## CsRbNa2Se2 (space group #99)
r2SCAN meta-GGA results
enthalpy of formation: -1.3 eV per atom